DFT results

* gas-phase reaction SiCl3(OiPr) → SiCl3 + OiPr: a collision-limit estimate on r2SCAN-D4//PBE0-D3(BJ) (remark: not checked against measurements) common logarithm of an upper bound on the high-pressure-limit rate constant in s⁻¹ at 200 °C -31.2, common logarithm of an upper bound on the high-pressure-limit rate constant in s⁻¹ at 300 °C -22.3, common logarithm of an upper bound on the high-pressure-limit rate constant in s⁻¹ at 400 °C -16.0
* a-InGaZnO4 (low density, 5.24 g/cc), In atom (neighbours O at 2.04, 2.08, 2.09, 2.31, 2.41 and 2.44 Å; nearest metal Zn at 2.83 Å), pristine structure from quench run 4: r2SCAN ΔSCF (remark: not checked against measurements; a learned potential made the glass) ΔBE(In 3d) relative to the In mean in the defect-free film -0.26 eV
* Si-terminated HfSi(210) slab with HfCl4 adsorbed (bulk axes b < c < a): detailed balance with unit sticking on RPBE//rev-vdW-DF2 (remark: the same calculation in rev-vdW-DF2 missed its lab check on binding energies) common logarithm of the desorption rate coefficient k_des in s⁻¹ at 200 °C 6.8, common logarithm of the desorption rate coefficient k_des in s⁻¹ at 300 °C 8.6, common logarithm of the desorption rate coefficient k_des in s⁻¹ at 400 °C 9.8
* OH-terminated α-cristobalite SiO2(101), 4.9 single SiOH/nm², reaction O-H* + SiHCl3 → O-SiHCl2* + HCl (first ligand exchange), 1.63 nm² supercell: r2SCAN+rVV10 ΔE_ZPE of the intrinsic activation barrier (adsorbed state → TS) -0.01 eV, ZPE correction to the transition state energy, referenced to the separated reactants 0.00 eV, ZPE correction to the adsorption energy of the unreacted adsorbed state 0.01 eV, ΔE_ZPE of the overall reaction, from separated reactants to separated products -0.10 eV
* gaseous RhF3⁻, doublet, anion of: rhodium trifluoride: ωB97X-D3(BJ) (remark: a ground state's spin is unsure) Hirshfeld charge on Rh 0.30 e, minimum Hirshfeld charge on a single F atom -0.44 e, Hirshfeld charge of the most positive fluorine atom -0.42 e, Hirshfeld spin population on the Rh atom 0.89, lowest Hirshfeld atomic spin density among the F atoms -0.01, maximum Hirshfeld spin population on a single F atom 0.06
* gaseous (diethylamino)silane (SiH3(NEt2)), C atom (bonded to 2 H, N and C; one of 2 alike), molecule in vacuo: r2SCAN ΔSCF on r2SCAN+rVV10 geometries E_B(C 1s) (E_vac = 0, calibrated to one experimental line) 291.38 eV, C 1s chemical shift referenced to the carbon atom bonded to 4 H in the free CH4 molecule 0.54 eV, initial-state part of BE(C 1s) − BE(1s of C bonded to 4 H in CH4 gas) 1.38 eV, C 1s BE shift due to final-state effects, referenced to C with 4 bonded H neighbors in CH4 vapor -0.84 eV
* Si–Si bond scission by aqueous HF2⁻ in SiH(GeH3)(SiH3)-SiH3 (SiGe cluster model), 3 extra explicit H2O, [etchant] = 1 M, associative pathway: ωB97M-V/SMD//B3LYP-D4 (remark: this method missed its lab check) electronic energy ΔE of the prereaction complex referenced to the free reactants -24.8 kJ mol⁻¹, electronic energy ΔE of the first TS (formation of the silicon-fluorine bond) with the isolated reactants as zero 4.5 kJ mol⁻¹, electronic energy of the intermediate adduct with respect to the isolated reactants -1.7 kJ mol⁻¹, electronic energy of the second transition state relative to the separated reactants (Si-Si breaks and 2 H transfers) 79.7 kJ/mol, ΔE_el(separated reactants → product complex) -105.2 kJ mol⁻¹
* gas-phase electron-impact dissociative ionization e + GaFI → GaI⁺ + F + 2e: B2GP-PLYP-D3(BJ)//ωB97X-D3(BJ) (remark: not checked against measurements) thermochemical reaction threshold ΔE(0 K) 12.29 eV
* gas-phase electron-impact dissociative ionization e + AlCl3(AsH3) → AlCl2(AsH3)⁺ + Cl + 2e: CCSD(T)//ωB97X-D3(BJ) (remark: not checked against measurements) thermochemical reaction threshold ΔE(0 K) 11.46 eV
* non-crystalline Ga-Zn oxide of metal composition Ga:Zn = 5:1, Ga atom (with a share of the trapped electrons; neighbours O at 1.86, 1.90 and 1.93 Å; nearest metal Ga at 2.80 Å; 1.54 Å from the defect) at an O vacancy (charge 0; the missing O was bonded to 2 Ga and 2 Zn; nearest metals Ga at 1.5 Å, Ga at 1.7 Å, Zn at 2.5 Å, Zn at 2.6 Å and Ga at 3.3 Å): DFT (r2SCAN) (remark: such values missed their lab check; a learned potential made the glass; the sign means little, as η is near 1) ⁷¹Ga quadrupole coupling C_Q (eQV_zz/h) -11.4 MHz, EFG tensor asymmetry 0.92
* unsupported (112) nanosheet comprising 8 cationic layers of t-HfO2 (P42/nmc), Miller indices based on a 3.6 × 3.6 × 5.2 Å unit cell, each surface carrying 1 extra O in peroxide form per 36 Å² cell: r2SCAN+rVV10 (remark: not checked against measurements) mean M–(μ_2-O) bond distance on the face with the lower vacuum energy level 2.02 Å, average Bader charge of 2-fold cation-coordinated oxygen at the lower-vacuum-level surface -1.25 e, mean M–(μ_3-O) bond distance on the face with the lower vacuum energy level 2.09 Å, average Bader charge of 3-fold cation-coordinated oxygen at the lower-vacuum-level surface -1.30 e, mean bond length of peroxide O bound to 2 cations (at the face with the lower vacuum level) 2.20 Å, mean Bader charge of peroxide O bound to 2 cations (at the face with the lower vacuum level) -0.68 e
* Mo(110) surface step *Mo(acac)2 + *H → *Mo(acac) + *Hacac, Hacac: acetylacetone (enol), acac: acetylacetonate: r2SCAN+rVV10//rev-vdW-DF2 (remark: this method puts whole depositions too far uphill) reaction energy at infinite separation of the adsorbed species 1.68 eV